Q: What does r²SCAN+rVV10 give for TiMo3S6Te2 (space group P3m1) (remark: doubtful: it includes the strain energy of another functional's geometry)?
A: The energy of formation is -0.91 eV/atom.

Task: estimate the optB88-vdW result for MgHg2Zn2Se5 (space group I-4m2, tetragonal) (remark: doubtful: it includes the strain energy of another functional's geometry).
Answer: energy of formation -0.58 eV/atom

Q: What does DFT-PBEsol give for Li3N (space group Pm-3m, cubic)?
A: The energy of formation is -0.41 eV/atom.
Measurements on Li3N (P6/mmm) find a formation enthalpy of -164.6 kJ/mol (298 K).

Q: What does OFR2 give for Cd3MgSeTe3 (space group Pmm2, orthorhombic)?
A: The energy of formation is -0.63 eV/atom.

Q: What does DFT (LDA) give for Al2TeS (space group R3m, rhombohedral) (remark: doubtful: it includes the strain energy of another functional's geometry)?
A: The energy of formation is -0.40 eV/atom.

Q: What does DFT-HSE06 give for HfVWSi6 (space group Fmm2, orthorhombic) (remark: doubtful: it includes the strain energy of another functional's geometry)?
A: The energy of formation is -0.33 eV/atom.

Task: estimate the OFR2 result for Sc2HfN2 (space group Immm, orthorhombic).
Answer: energy of formation -1.70 eV/atom

Task: estimate the SevenNet-0 (machine-learned potential) result for MnCoB (space group Ima2, orthorhombic).
Answer: energy of formation -0.34 eV/atom

Task: estimate the DFT (LDA) result for Au3NbS3Te (space group R3m, rhombohedral).
Answer: energy of formation -0.29 eV/atom

Task: estimate the SevenNet-l3i5 (machine-learned potential) result for Ba2TiPbO6 (space group Amm2, orthorhombic).
Answer: energy of formation -2.39 eV/atom

Task: estimate the vdW-DF-cx result for Sc2N (space group P63mc).
Answer: energy of formation -1.42 eV/atom

Q: What does DFT-PBEsol give for GeSi5C2 (space group R3m)?
A: The energy of formation is 0.31 eV/atom.

Task: estimate the DFT-r2SCAN result for BaPdBiO6 (space group P312, trigonal).
Answer: energy of formation -1.18 eV/atom

Q: What does DFT-r2SCAN give for BeCd4S2Se3 (space group Imm2)?
A: The energy of formation is -0.78 eV/atom.

Task: estimate the DFT-r2SCAN result for Li2Ba2ZrSe4S (space group Cm, monoclinic).
Answer: energy of formation -1.90 eV/atom

Task: estimate the SCAN+rVV10 result for Mo2N (space group P-31m, trigonal).
Answer: energy of formation -0.33 eV/atom
In the lab, Mo2N (phase not stated) shows a formation enthalpy of -19.5 kcal/mol (298.15 K, combustion calorimetry).

Task: estimate the vdW-DF2 result for TlAlSSe (space group Pm).
Answer: energy of formation -0.58 eV/atom

Q: What does DFT-HSE06 give for In4GaSb5 (space group Imm2, orthorhombic)?
A: The energy of formation is -0.22 eV/atom.

Task: estimate the PET-OMAD-S (machine-learned potential) result for Ba3Li2Zn (space group P4/mmm, tetragonal).
Answer: energy of formation -0.02 eV/atom

Q: What does PET-OMat-S (machine-learned potential) give for BaNi2P4 (space group Immm) (remark: doubtful)?
A: The energy of formation is -0.67 eV/atom.

Q: What does DFT-PBEsol give for Ta2Ti2GeSi (space group P4mm, tetragonal)?
A: The energy of formation is -0.56 eV/atom.

Q: What does DFT-r2SCAN give for Cu4AgIn (space group Cmmm)?
A: The energy of formation is 0.04 eV/atom.

Task: estimate the LAK result for Pb3Se4 (space group Pbam) (remark: doubtful: it includes the strain energy of another functional's geometry).
Answer: energy of formation -0.38 eV/atom

Task: estimate the PET-OMAD-S (machine-learned potential) result for Na2BeS2 (space group Ibam, orthorhombic).
Answer: energy of formation -1.12 eV/atom